N(CH$_{3}$)$_{2}$ ligand loss from Al(N(CH$_{3}$)$_{2}$)Cl* to give AlCl* and N(CH$_{3}$)$_{2}$* on the Al-terminated (10-11) surface of Ni$_{2}$Al$_{3}$ | r2SCAN+rVV10//rev-vdW-DF2 (remark: the same calculation in rev-vdW-DF2 missed its lab check) | forward barrier E$_{a}$,fwd, referenced to the adsorbed reactant 0.92 eV
gaseous tantalum pentaiodide (TaI5), I atom (bonded to Ta; I-Ta 2.71 Å; one of 2 alike), isolated, in vacuum | all-electron r2SCAN ΔSCF on r2SCAN+rVV10 geometries (remark: its lab check passed, but lacked some of these elements) | E$_{B}$(I 3d5/2) − E$_{B}$(I 3d5/2, I bonded to H in HI gas) -1.77 eV
aqueous-phase scission of the indium–oxygen bond in InF$_{2}$(H$_{2}$O)-OIn(OH)$_{2}$(H$_{2}$O) (a molecular model for In$_{2}$O$_{3}$) by the OH⁻ ion, 3 more waters included explicitly, 1 mol dm⁻³ etchant, proceeds by hydrolysis | LC-ωPBE-D3(BJ)/SMD//B3LYP-D4 (remark: this method missed its lab check; the change with temperature is unreliable; the metal has fewer neighbors than in many solids, so may react far more easily than its film; the metal may hold too few waters; ωB97M-V's barriers on metals are below measured ones; forms with a further bridge, which can be much lower, were left out) | lg(k/s⁻¹) per bond from Eyring theory at 80 °C and c(etchant) = 1 mol/L 8.4
tetragonal Ti$_{2}$N [P4$_{2}$/mnm, tetragonal], vacancy-mediated migration of Zn, substitutional on the Ti site, paired with V_Ti | r2SCAN | magnetic moment of Zn at the transition state 0.01 μ_B | relaxation volume ΔV$_{rel}$ at the transition state -1.1 Å3 | shortest Zn–N separation in the transition-state geometry 2.20 Å | shortest Zn–Ti separation in the transition-state geometry 2.69 Å
bare rutile TiO2(110), ordered monolayer of the alcohol C10H5F17O (R-OH → RO* + H*, R = 1H,1H,2H,2H-perfluorodecyl, H* on a surface anion), 2.09 molecules per nm², 2 per cell | rev-vdW-DF2 (remark: this kind of calculation missed its lab check; sensitive to the slab's thickness; such tilts were far too large) | mean polar angle of the tail axes w.r.t. the surface normal 60 °
carbon interstitial (C_i) in the vicinity of the Al$_{2}$O$_{3}$–4H-SiC(0001) interface, depth 0.5 Å in the amorphous Al$_{2}$O$_{3}$ from interface 2 with the C-face (000-1) 4H-SiC, bonds to 1 C and 3 Si when charged +2, to 2 Al, 1 C and 1 Si when charged -4 | TASK (remark: one site in one model; includes a wider rearrangement of the stack; involves a charge that breaks a bond of the interface's own; not converged with the cell's size; the same calculation in HSE06 missed its lab check) | effective correlation energy U (negative for negative-U behavior), charge state -1 -1.35 eV | effective correlation energy U (negative for negative-U behavior), charge state -2 2.27 eV
hexagonal BN, defect pair of a C atom occupying a N lattice site and a C atom occupying a N lattice site, at the measured lattice, charge -1, spin 1/2, about C2v symmetry, nucleus: N with 3 B at 1.43 to 1.46 Å, 2.54 Å from the atom with the most spin, mean of 2 alike | PBEsol on HSE06 geometries | isotropic ¹⁴N hfcc -0.21 MHz | ¹⁴N anisotropic hyperfine constant b (A∥ = a + 2b) 0.94 MHz | ¹⁴N nuclear quadrupole coupling constant -0.62 MHz | atomic spin population (Voronoi partitioning) 0.019 electrons
(0001) slab in vacuum with 10 cation layers cleaved from bulk wurtzite ZnO (space group P6_3mc), (2×2) cell, F⁻(ads) on the + face, H⁺(ads) on the − face, 2 of each per 36 Å² | r2SCAN+rVV10 (remark: not checked against measurements) | γ$_{surf}$ (mean of both faces, relative to the crystal and free HF at 0 K) 0.46 J m⁻² | energy above the bulk hexagonal wurtzite phase (P63mc) plus free HF at 0 K 51.5 meV per cation | ΔE$_{rxn}$ per pair of charges added to the faces (clean-slab reference, HF consumed, exothermic if negative) -3.832 eV
(O$_{2}$)_i in amorphous In–Ga–Zn–O (In:Ga:Zn = 5:1:3), at a site beside a void where it rests at charge 0 as a triplet O2 molecule, with O bonded to Zn at 2.18 Å, Zn at 2.28 Å, and O bonded to In at 2.60 Å, Fermi level at the conduction band minimum, against O2 gas | HSE06 (remark: a learned potential made the glass; not checked against measurements, and a related check on crystals missed; without dispersion; one site in one model) | charged-state formation energy (q = -1) 0.49 eV | charged-state formation energy (q = -2) 0.29 eV
the reaction Ru(cod)(CO)3* → Ru(cod)(CO)2* + CO* on Ru(0001) precovered with 7.5 O per nm², 1.59 nm² cell, cod: 1,5-cyclooctadiene | harmonic transition-state theory on optB88-vdW//rev-vdW-DF2 (remark: the same calculation in rev-vdW-DF2 missed its lab check on clean surfaces' barriers; a ligand is bound by another atom than usual; the barrier may be far too high, as the path may not begin at the reactant's lowest pose; may be too fast, as any rise to the separated fragments isn't counted) | decadic logarithm of the forward rate coefficient in s⁻¹ at 200 °C 9.3 | decadic logarithm of the forward rate coefficient in s⁻¹ at 300 °C 10.0 | decadic logarithm of the forward rate coefficient in s⁻¹ at 400 °C 10.5
pristine Ge(001)(2×1), band of the Ge-H stretch of GeH bonded to B and two Ge (one mode per cell) at the reacting site after the step BH3(g) → BH2* + H* (at the two atoms of one dimer (bare Ge and bare Ge)), simulation cell of 2.6 nm² | PBEsol (remark: not checked against measurements; other bonds also changed, which the equation doesn't show; the product may have lower forms) | integrated IR absorption intensity per cell, polarised along the surface normal 13 km/mol
amorphous In-Zn oxide (In:Zn = 1:3), hydroxyl's H at interstitial H (charge +1) | HSE06 on r2SCAN geometries (remark: such values missed their lab check, which had only other elements; a learned potential made the glass; some sites include a lasting rearrangement of the glass) | site-averaged ²H NMR quadrupolar coupling magnitude C_Q (31 sites) 0.217 MHz | minimum magnitude of the ²H quadrupolar coupling constant C_Q over 31 sites 0.076 MHz | max abs(C_Q) for ²H over 31 sites 0.298 MHz | 1σ spread in the magnitude of C_Q(²H) across 31 sites 0.057 MHz | unsigned quadrupolar coupling C_Q of the ²H nucleus, average of the 6 sites where its oxygen atom has bonds to 2 In and 1 Zn 0.192 MHz | unsigned quadrupolar coupling C_Q of the ²H nucleus, average of the 4 sites where its oxygen atom has bonds to 1 In and 1 Zn 0.196 MHz
Si-rich hydrogenated amorphous silicon nitride (a-SiN:H, 13 at.% H, Si$_{52}$N$_{56}$H$_{16}$ supercell), reaction Si-N + HCl → Si-Cl + H-N of one molecule with one Si-N bond, at one 1.76 Å bond picked for a low product, with the attacked Si bonded to 1 H, 2 N and 1 Si, and the leaving N to 3 Si at angles of 119° and 125° to the bond, in the product | r2SCAN+rVV10 (remark: the glass is a bond-switching model) | distance between the attacked Si and the leaving N 2.37 Å | Si–Cl_mol distance at the attacked Si 2.13 Å | separation of the migrating hydrogen from the molecule-derived chlorine 2.57 Å | interatomic distance between the departing N and the migrating H 1.03 Å
rhombohedral LaAlO3 [R-3c], Bi on Al's site, charge +2, atom: O with 1 Al at 1.89 Å, 1 Bi at 2.03 Å and 4 La at 2.51 to 3.11 Å, 2.0 Å from the defect | r2SCAN ΔSCF (remark: such values missed their lab check) | O 1s core-level binding energy shift from the defect-free crystal 1.00 eV | O 1s BE shift due to initial-state effects, relative to the perfect lattice 1.34 eV | screening contribution to the O 1s binding-energy shift with respect to the pristine crystal -0.34 eV
the reactant complex of the gas-phase ligand exchange NbBr5 + Al(N(CH3)2)3 → Nb(N(CH3)2)Br4 + Al(N(CH3)2)2Br, singlet | ωB97M-V//ωB97X-D3(BJ) (remark: not checked against measurements) | enthalpy change from the free reactants at 298 K -37.6 kJ/mol
cubic ordered Mg$_{0.75}$Cd$_{0.25}$Te [P-43m, cubic], Ge atom occupying a Mg lattice site, atomically ordered alloy | DD-RSH-CAM (remark: spin-orbit coupling matters here, and is left out) | double donor level (2+/+) above E$_{v}$ 1.12 eV | double donor level (2+/+) below E$_{c}$ 2.24 eV | donor level (+/0) above E$_{v}$ 1.44 eV | donor level (+/0) below E$_{c}$ 1.91 eV | acceptor level (0/-) above E$_{v}$ 3.24 eV | acceptor level (0/-) below E$_{c}$ 0.12 eV
reactant adduct in the vapor-phase ligand-exchange step W(CH$_{3}$)$_{3}$F$_{3}$ + Al(CH$_{3}$)$_{3}$ → W(CH$_{3}$)$_{4}$F$_{2}$ + Al(CH$_{3}$)$_{2}$F, singlet spin state | ωB97M-V//ωB97X-D3(BJ) (remark: not checked against measurements) | enthalpy change from the free reactants at 298 K -56.9 kJ/mol
the gas-phase protolysis PtH2(CH3)Cp + H2 → PtH3Cp + CH4 | PW6B95-D3(BJ)//ωB97X-D3(BJ) (remark: the same calculation in ωB97M-V missed its lab check on transition metals' reaction enthalpies) | enthalpy of reaction at 298 K -84.0 kJ/mol
4H-SiC, Pt atom occupying a Si lattice site, 4H polytype, charge -1, spin 3/2, on the hexagonal site of Si, about C3v symmetry, nucleus: C with 4 Si at 1.87 to 1.90 Å, 4.8 Å from the atom with the most spin, mean of 3 alike | HSE06 | ¹³C hyperfine A-tensor eigenvalue closest to zero 3.31 MHz | A(¹³C) principal value (second largest in magnitude) 3.33 MHz | largest-magnitude principal value of the ¹³C hyperfine tensor 5.10 MHz | core contribution to A$_{iso}$(¹³C) -0.42 MHz
ZrSSe (Se-Zr-S from the bottom) on PtSe$_{2}$ bilayer as its top layer slides from the AbC AbC into the AbC BcA stacking, registry given bottom first, anions in caps, strained to a shared lattice constant a | r2SCAN+rVV10 (remark: not checked against measurements) | E$_{b}$ in AbC AbC stacking 19.05 meV/Å^2 | sliding barrier out of AbC AbC stacking 29.69 meV per unit cell | area-normalized sliding barrier from AbC AbC stacking 2.492 meV/Å^2 | interlayer sliding barrier out of the AbC BcA stacking 8.16 meV per unit cell | peak interlayer shear stress out of AbC AbC stacking 532 MPa
Al$_{2}$O$_{3}$/Al$_{0.25}$Ga$_{0.75}$N(0001) interface with a nearby aluminum vacancy, 4.1 Å inside Al$_{0.25}$Ga$_{0.75}$N from its N-polar (000-1) interface with Al$_{2}$O$_{3}$ (interface 2), bonded to 4 N | HSE06 (remark: one site in one model; the defect moves or rebonds away from this site) | total spin magnetic moment (q = +2) 1 μ_B | shortest N-N distance across the vacancy in charge state +2 1.44 Å | maximum Hirshfeld spin moment on a single atom (N), charge state +2 0.59 μ_B
cubic NiAl [Pm-3m, cubic], sheared along [11-1] on (112), cell otherwise free to relax | PBEsol (remark: past the first instability in r2SCAN) | Cauchy shear stress at 35% shear strain 15.6 GPa
layered hexagonal phase of GaN containing magnesium at 8.33% and silicon at 8.33% of the cation sites, constrained to stay flat, on a wurtzite-phase (0001) template at -2% epitaxial strain, single quasirandom Ga$_{40}$Mg$_{4}$Si$_{4}$N$_{48}$ supercell | HSE06 on r2SCAN+rVV10 geometries (remark: this method missed its lab check) | calculated band gap (counting any defect levels) 3.15 eV
initially bare tetragonal SrTiO3(001), TiO2-ended, after replacing 7.4 O per nm² by S, 1.21 nm² cell | r2SCAN+rVV10 (remark: a rebuilt layer, which a real surface needn't reach) | valence-band maximum (VBM) of the upper half-slab on the absolute vacuum scale -6.27 eV | local LUMO energy in the slab's upper half (vacuum level as zero) -5.01 eV
a-SiO$_{2}$ with a surface fluorine concentration of 4.1 at./nm², etch step (*O)2SiF2 + ClF3(g) → (*O)SiF3 + *OClF2 (ClF3 breaking the Si-O back bond), cleavage of the 1.61 Å bond of the Si initially coordinated by F at 1.56 and 1.58 Å and O at 1.60 and 1.61 Å, cell area 1.45 nm² | r2SCAN+rVV10 (remark: one patch of a glass that a learned potential made; one site of one small amorphous model; the surface is metastable, as it has a lower form) | ZPE correction to E$_{a}$ (adsorbed state → TS) -0.01 eV | ZPE correction to the transition-state energy relative to the separated reactants 0.01 eV | ZPE correction to the reactant adsorption energy 0.03 eV | zero-point vibrational energy (ZPVE) contribution to the reaction energy from isolated reactants to product 0.02 eV
the aqueous cleavage of the Si-Ge bond of Si(OH)2F-GeH3 (a cluster model of SiGe) by OH⁻, 3 further explicit waters, etchant at 1 mol/L, associative path | r2SCAN-D4/SMD//B3LYP-D4 (remark: this method missed its lab check) | ΔG of the reactant complex vs. separated reactants (25 °C) -28.5 kJ/mol | G$_{rel}$ of the 1st TS (forming Si–O bond, 25 °C, zero at separated reactants) 21.3 kJ/mol | relative Gibbs energy of intermediate 1 (adduct, 25 °C, separated reactants = 0) -19.7 kJ/mol | ΔG of TS2 vs. separated reactants (Si–Ge cleavage, 25 °C) -16.5 kJ/mol | second-intermediate free energy referenced to the free reactants (bond broken, entering group bonded to the centre, 25 °C) -51.6 kJ/mol | ΔG(separated reactants → H-transfer TS3) at 25 °C -44.7 kJ/mol
polar orthorhombic (Pca21) Hf0.5Zr0.5O2 with Sc on 12.5% of the cation sites and W on 6.25% of the cation sites, stress-free, one quasi-random Hf13Zr13Sc4W2O64 cell | r2SCAN (remark: not checked against measurements) | Hill bulk modulus, B$_{H}$ 181 GPa | Hill-averaged shear modulus 100 GPa
InP, defect pair of a Si atom occupying an In lattice site and an interstitial H atom, in the q = 0 charge state | r2SCAN (remark: such values missed their lab check, which had only other elements; one k-point can split like atoms by about 0.3 eV) | initial-state P 2p core-level binding-energy shift relative to the perfect crystal, averaged over 3 atoms 2.4 Å from the defect center 0.25 eV | initial-state In 3d core-level binding-energy shift relative to the perfect crystal, averaged over 3 atoms 3.1 Å from the defect center 0.02 eV | initial-state P 2p core-level shift ΔE$_{B}$ with respect to the perfect crystal for the atom at 3.6 Å from the defect centre -0.08 eV | initial-state P 2p core-level binding-energy shift relative to the perfect crystal, averaged over 3 atoms 3.7 Å from the defect center -0.03 eV | initial-state In 3d core-level binding-energy shift relative to the perfect crystal, averaged over 6 atoms 4.4 Å from the defect center 0.10 eV
zinc-blende Si$_{0.5}$Ge$_{0.5}$, defect pair of a B atom occupying a Si lattice site and an interstitial O atom, an ordered alloy, charge -1, C1 but nearly Cs symmetry, local vibrational mode: the 3rd highest of 6, mainly a stretch of Ge-B | r2SCAN (remark: the structure may be metastable in r2SCAN; less sure, as it changed much with one k-point) | harmonic vibrational frequency shift on substituting ¹⁰B for the defect's ¹¹B 24.4 cm-1
α-Al$_{2}$O$_{3}$, defect pair of a Ge atom occupying an Al lattice site and a Zn atom occupying an Al lattice site, charge +1, spin 1/2, about C1 symmetry, nucleus: Al with 6 O at 1.85 to 1.95 Å, 1.86 Å from the atom with the most spin | r2SCAN on HSE06 geometries (remark: the isotropic part lacks core polarization) | isotropic hyperfine parameter a for ²⁷Al -9.58 MHz | b(²⁷Al) = (A$_{∥}$ − A$_{iso}$)/2 -0.39 MHz
a-In-Ga-O (cation ratio In:Ga = 1:5), Ga atom (bonded to 4 O; 3.35 Å from the defect) at interstitial H (charge -1; as H on metal; nearest metals Ga at 1.5 Å, Ga at 2.7 Å, Ga at 2.9 Å, In at 3.2 Å and Ga at 3.3 Å) | HSE06 on r2SCAN geometries (remark: such values missed their lab check; a learned potential made the glass; usually not the lowest form at this charge; includes a lasting rearrangement of the glass) | gallium-71 quadrupolar coupling C_Q 34.7 MHz
HfZrO4 [Pc], La on Hf's site next to Si on Hf's site, polar orthorhombic phase, Hf and Zr in alternate (001) planes, charge 0, spin 1/2, about C1 symmetry, nucleus: Hf with 7 O at 2.07 to 2.20 Å, 2.14 Å from the atom with the most spin | PBEsol on HSE06 geometries (remark: a lower, rearranged state exists; the isotropic part lacks core polarization) | isotropic component of the ¹⁷⁷Hf hyperfine tensor -12.2 MHz | axial part (A∥ − A$_{iso}$)/2 of the ¹⁷⁷Hf hyperfine tensor -0.38 MHz